Formula & Space group & Method & Mean electron effective mass [electron masses] \\
\hline
ScInN₂ & P-3m1, No. 164 & DFT-PBEsol & 0.38 \\